Simulation summary

Compound & Case & Method & Remark & Result \\
\hline
α-cristobalite SiO$_2$(101) slab with 4.9 single Si–OH groups per square nanometer of surface & reaction O-AlMeCl* + H → O-AlMe* + HCl (ligand's removal by a hydrogen atom; following O-H* + AlMe2Cl → O-AlMeCl* + CH4; the grafted Al is bonded to one O and one OH of the surface), calculated in a cell of 1.63 square nanometers & RPBE//r2SCAN+rVV10 & not checked against measurements; no other adsorption site was searched & initial-state adsorption energy ΔE$_{ads}$ (negative if energetically favourable) 0.08 eV \\
Si(110) with one H on each top Si atom & etch step (*Si)(*SiH)2SiI + I(g) → (*SiH)2SiI2 + *Si• (I• breaking the Si-Si back bond), simulation cell with a 1.25 nm² cross-section parallel to the surface & HSE06-D3(BJ)//r2SCAN+rVV10 with a ωB97M-V cluster correction & not checked against measurements; without the halogen atom's spin-orbit coupling & initial-state adsorption energy E$_{ads}$ (negative values indicate binding) -0.40 eV; ΔE$_{rxn}$ (separated reactants → product) -0.27 eV \\